Calculated properties

crystal & case & functional & remark & ⁷¹Ga C_Q [MHz] & ηQ \\
\hline
a-InGaZnO₄ cooled at a rate of 3 × 10¹² K/s & Ga atom (bonded to 5 O; 3.47 Å from the defect) at an O vacancy holding two H (charge +2; as one H on metal and a hydroxyl; the missing O was bonded to 2 In, 1 Ga and 1 Zn; nearest metals Ga at 1.9 Å, Zn at 2.1 Å, In at 2.3 Å, In at 2.5 Å and Zn at 3.3 Å) & r2SCAN & such values missed their lab check; a learned potential made the glass & 12.9 & 0.41 \\